Simulation summary

r2SCAN run on cubic intermetallic PdPtIn2 (Fm-3m, no. 225) finished: minimum optical phonon frequency ω_min at the Γ point (imaginary modes negative) = 79.79 1/cm
LDA run on tetragonal K2TeI4 (I4/mmm, no. 139) (remark: doubtful) finished: mh* (harmonic average over directions) = 1.811 m₀
r²SCAN+rVV10 run on Ti2SSe3 (P-1) finished: a-axis length = 6.571 Å, b = 7.005 Å, c-axis lattice parameter = 7.009 Å, theoretical density = 4.569 g/cm^3, average nearest-neighbor distance = 2.461 Å
PBEsol+SOC run on tetragonal intermetallic Sr2CaAl (P4/mmm, no. 123) (remark: doubtful: it includes the strain energy of another functional's geometry) finished: formation energy = -0.04 eV atom⁻¹